Computed values

ωB97M-V/SMD//B3LYP-D4 with no outer waters gives aqueous [Mn(C6H4O2)(OH)(H2O)2]⁻ (distorted trigonal bipyramidal, sextet, ligand bound by 2 phenolic O; ligand, in any protonation state: catecholate) a lowest Wiberg bond order from Mn to the ligand's phenolic O of 0.23, a highest Wiberg bond order from Mn to the ligand's phenolic O of 0.24, a WBI of the Mn–O(hydroxide) bond of 0.32, a min. Mn–O(aqua) Wiberg bond order (WBO) of 0.11 and a WBI_max(Mn–OH₂) of 0.13.
r2SCAN+rVV10 predicts that a slab model of the tetragonal ZrO2 (110) surface (P42/nmc, free-standing, 6 cation layers) (indexing cell: 3.6 × 3.6 × 5.2 Å, surface substitution: O → 2 F, count on each face: 1 per 26 Å² cell) (remark: not checked against measurements; the bare film is only metastable; it may have no barrier to the lower form; only metastable) has an E_sub per substitution of 2 F for one O on the pristine slab, using HF and producing H2O (negative when energetically favoured) of -2.739 eV and an IP − IP_bare (each from the bulk valence band edge and averaged over both faces) of 0.42 eV.
r2SCAN+rVV10 gives the band of the O-H stretch of hydrogen-bonded OH bonded to two Hf (one mode per cell) at the reacting site before the step O-H* + GaEt3 → O-GaEt2* + C2H6 on hydroxylated monoclinic HfO2(-111), with 2.3 terminal OH and 2.3 bridging OH per nm² (1.3 nm² cell) (remark: not checked against measurements) a surface-normal component of the infrared intensity per cell of 38 km/mol.
HSE06 on r2SCAN geometries gives a Ga atom (bonded to 4 O; 3.80 Å from the defect) at an O vacancy holding one H (charge -1; as H on metal; the missing O was bonded to 2 Ga and 1 Zn; nearest metals Ga at 1.4 Å, Ga at 1.8 Å, Zn at 2.8 Å, Ga at 3.2 Å and Ga at 3.3 Å) in non-crystalline Ga-Zn oxide of metal composition Ga:Zn = 5:1 (remark: such values missed their lab check; a learned potential made the glass; metals trap two of the electrons) a nuclear quadrupole coupling constant C_Q of ⁷¹Ga of 19.8 MHz.